Simulation summary

r2SCAN+rVV10 run on hydroxylated wurtzite ZnO(0001), with 5.6 bridging OH per nm², surface O atom (bonded to H and Zn, and to Sn of the adsorbate; donating an H bond to O; 0.6 Å above the adsorbate-free surface's top heavy atom) beside the adsorbed product of the step O-SnCl3* + H2O → O-SnCl2(OH)* + HCl (earlier: SnCl4 binds at O-H and loses Cl as HCl), coverage 0.92 per nm² (remark: the slab has an unscreened polarization field; the product may have lower forms) finished: bond length O-H = 1.01 Å, bond length O-Zn = 2.01 Å, bond length O-Sn (to the adsorbate) = 2.02 Å, hydrogen-bond length from H to its acceptor (donated to O) = 1.63 Å